First-principles data

r²SCAN run on Ruddlesden-Popper Ba₂ZrO₄ (I4/mmm) finished: LTC in the direction of easiest heat flow at 300 K from the phonon Boltzmann equation at the r2SCAN level = 3.93 W m⁻¹ K⁻¹, phonon mean free path at 50% cumulative lattice thermal conductivity at 300 K (BTE, r2SCAN) = 10.8 nm, isotopically pure average lattice thermal conductivity at 300 K (r2SCAN, BTE) = 3.63 W m⁻¹ K⁻¹, relative weight of four-phonon processes in the scattering of heat-conducting phonons at 300 K (r2SCAN Boltzmann transport) = 18 %
r²SCAN+rVV10 run on CsI2Br (Pnma), temperature: 300 finished: LTC in the direction of easiest heat flow at 300 K from the phonon Boltzmann equation at the r2SCAN level = 0.35 W m⁻¹ K⁻¹, lowest principal lattice thermal conductivity at 300 K from the phonon Boltzmann equation with r2SCAN force constants = 0.32 W m⁻¹ K⁻¹, ratio of largest to smallest principal lattice thermal conductivity at 300 K from the phonon Boltzmann equation at the r²SCAN level = 1.10, isotopically pure average lattice thermal conductivity at 300 K (r2SCAN, BTE) = 0.33 W m⁻¹ K⁻¹, r2SCAN+vdW average phonon linewidth-to-frequency ratio at 300 K = 6.0 %, off-diagonal share of the phonon thermal conductivity at 300 K (r2SCAN including dispersion interactions) = 27 %